First-principles data

Crystal & System & Theory & Remark & Formation energy relative to SiH$_{4}$(g), HI(g) and H$_{2}$(g) [eV] & Change in E$_{ads}$ with respect to the pristine surface (positive = less strongly bound) [eV] \\
\hline
SiH$_{2}$I(ads) on TiSi$_{2}$(111) (C54 phase, Si termination) with a precoverage of 8.8 Si/nm² & periodic surface cell of 1.36 square nanometres & r²SCAN+rVV10//rev-vdW-DF2 & the same calculation in rev-vdW-DF2 missed its lab check on clean surfaces & -1.51 & -0.04 \\